Compound  Space group  System  Theory  Remark  Result  measured
BiNa$_{3}$O$_{4}$  P2/c  -  LAK  doubtful: it includes the strain energy of another functional's geometry  ΔE$_{f}$ -1.57 eV per atom  formation enthalpy = -291 kcal/mol (298 K)
TiO$_{2}$ (titanium dioxide)  P3$_{1}$21  (10$\bar{1}$1) face, slab thickness = 3.9 Å  LDA+U  -  EA 4.52 eV  TiO2 (rutile, P42/mnm): electron affinity = 4 eV (single crystal, vacuum-reduced n-type, derived using Au work function 4.9 eV, Au Schottky barrier height)
As$_{5}$Cs$_{3}$O$_{9}$  P31m  V$_{O}^{0}$ (2-fold site), 34-atom supercell  GGA-PBE  -  calculated maximum gap around the Fermi energy 1.622 eV; calculated E$_{gap}$ (HOMO-LUMO) 1.464 eV  -
InN$_{4}$Sc$_{2}$Y  C2/m  V$_{In}^{0}$, 32-atom supercell  optB88-vdW  doubtful: the moment doesn't fit the electron count, so bands are partly filled on this k-mesh  calculated maximum gap around the Fermi energy 1.153 eV; calculated E$_{gap}$ (HOMO-LUMO) 0.000 eV  -
CdZn  P-6m2  (11-20) surface, 5.8 Å film  GGA-PBE  -  surface energy per unit area 0.37 J/m^2  -
ordered Ge$_{0.5}$Si$_{0.5}$O$_{2}$ (110)  I4$_{1}$md  slab thickness = 4.3 Å  DFT-LDA  -  calculated electronic band gap 3.12 eV  -
Ge$_{2}$NiTi  Pmn2$_{1}$  -  PET-OMat-S (machine-learned potential)  -  bulk elastic modulus 111 GPa  -
ordered MoSe$_{1.5}$Te$_{0.5}$  -  2D sheet  LAK  -  valence band maximum below the vacuum level 5.28 eV  -
BaHfTe3  Pnma  -  PET-OMat-S (machine-learned potential)  -  Hill shear modulus 21.11 GPa; E$_{Hill}$ 54.21 GPa  -
As$_{2}$O$_{6}$Pb  P$\bar{3}$1m  -  GGA-PBE  -  bulk elastic modulus 110 GPa  -
ordered Hf$_{0.5}$Zr$_{0.5}$O$_{2}$  I4$_{1}$/a  -  GGA-PBEsol  -  unit-cell parameter a 5.054 angstrom; c-axis lattice parameter 10.31 angstrom; crystal density 8.421 g/cc; mean nearest-neighbour distance 2.064 angstrom  -
AuIn$_{2}$Sb$_{3}$ (010)  Imm2  slab thickness = 14.0 Å  GGA-PBEsol  -  DOS within ~0.2 eV of E$_{F}$ 0.395 states/eV per atom  -
D03 triiron aluminide  -  -  GGA-PBE  -  unit-cell parameter a 5.756 angstrom; crystal density 6.774 g/cc; mean nearest-neighbour distance 2.493 angstrom; shortest interatomic contact 2.493 angstrom  a = 5.78 Å (DO3, given for 25-35 at.% Al), density = 6.72 g/cm³
Hf2S3Se  Cm  sheet, 2 layers  r2SCAN+rVV10  -  directionally averaged hole effective mass (harmonic mean) 0.239 m_0  -
SnTe (tin(II) telluride)  R$\bar{3}$m  Sn$_{Te}^{0}$, biaxially strained by +0.75% in the (0001) plane, supercell of 32 atoms, tellurium-rich  AM05  -  formation energy 1.88 eV  -
ordered Sn$_{0.25}$Si$_{0.75}$O$_{2}$  C2  V$_{O}^{0}$ (site 4 of 4), 24-atom supercell  GGA-PBEsol  -  largest atomic shift in the host crystal 0.458 angstrom  -